Computed values

We ran rev-vdW-DF2 on cyclo-[C(C(C)(CH2))CHCC(C)CHCH] on Ru(10-11) and found that its net Bader charge on the adsorbate is -1.69 e, its work function change on adsorption (one adsorbate per 1.59 nm²) is -0.51 eV and its highest harmonic wavenumber of the adsorbate is 3076 cm-1. When CCCCO* on Mo(110) is calculated with rev-vdW-DF2, the net Bader charge on the adsorbate is -2.30 e, the work function change on adsorption (one adsorbate per 1.12 nm²) is 0.27 eV and the highest harmonic wavenumber of the adsorbate is 1453 cm-1.